Formula & Symmetry & System & Method & Remark & Result \\
\hline
Cu-Al-Ru compound CuAl$_{2}$Ru$_{2}$ & #83 & 1/1 superlattice & OFR2 & - & density of states within about 0.4 eV of the Fermi level 0.635 states/eV per atom \\
Zr-Cu compound ZrCu & #65 & - & DFT (r2SCAN) & - & density of states within about 0.4 eV of the Fermi level 0.913 states/eV per atom \\
lanthanum praseodymium iron germanide LaPrFe$_{2}$Ge$_{6}$ & #31 & 2/2 superlattice & DFT (r2SCAN) & - & density of states within about 0.4 eV of the Fermi level 0.570 states/eV per atom; spin polarisation near the Fermi level 1.02 %; largest spin moment on one atom 1.906 μB \\
ordered Hf$_{0.5}$Zr$_{0.5}$CuGa & #164 & 1/1 superlattice & DFT (LDA) & - & density of states within about 0.4 eV of the Fermi level 0.657 states/eV per atom \\
CaGePd$_{2}$Si & #129 & - & MS-PBEl & - & density of states within about 0.4 eV of the Fermi level 0.470 states/eV per atom \\
orthorhombic TaNbRu$_{2}$Co$_{2}$Pt$_{2}$ & No. 47 & 2:2 superlattice & DFT (r2SCAN) & - & density of states within about 0.4 eV of the Fermi level 0.686 states/eV per atom \\
TaVMo2Mn2Ge2 & P-4m2 & 2 + 2 superlattice & TM & doubtful & density of states within about 0.4 eV of the Fermi level 0.636 states/eV per atom; spin polarisation near the Fermi level -58.97 %; largest spin moment on one atom 1.938 μB \\
Mg-La-Ga-Sn compound Mg$_{4}$La$_{6}$GaSn & #65 & 2/2 superlattice & DFT (PBEsol) & - & density of states within about 0.4 eV of the Fermi level 0.886 states/eV per atom \\